First-principles data

SiC (F-43m), Cu on Si's site at the Si core of the Lomer edge dislocation, Burgers vector 1/2⟨110⟩, line along ⟨110⟩, glide plane (001), core structure: 5/7 ring, one defect per 12.3 Å of line
functional: HSE06 on r2SCAN geometries
remark: the same calculation in r2SCAN missed its lab check in Si; the crystal between the cell's cores is strongly sheared
segregation energy from the bulk (charge state 0) to the dislocation core (charge state -1), Fermi level at mid-gap, sign chosen so that positive means attraction: 1.24 eV
E_b to the dislocation (q = +1, E_b > 0 attractive): 1.78 eV
E_b to the dislocation (q = 0, E_b > 0 attractive): 1.11 eV
E_b to the dislocation (q = -1, E_b > 0 attractive): 1.51 eV
E_b to the dislocation (q = -2, E_b > 0 attractive): 1.48 eV